First-principles data

## nitrogen substituting for oxygen near the interface of amorphous Al2O3 on amorphous InGaZn4O7, 0.0 Å from interface 1 in a-Al2O3, coordinated by 2 Al and 2 Zn
HSE06 results
remark: one site in one model; a metastable level; not converged with the cell's size; this method missed its lab check
defect level (+1/0) above EV of a-InGaZn4O7: 1.82 eV
thermodynamic transition level (+1/0), energy below the conduction band minimum of amorphous InGaZn4O7: 0.65 eV
defect level (+1/0) above EV of a-Al2O3: 1.68 eV
thermodynamic transition level (+1/0), energy below the conduction band minimum of amorphous Al2O3: 3.76 eV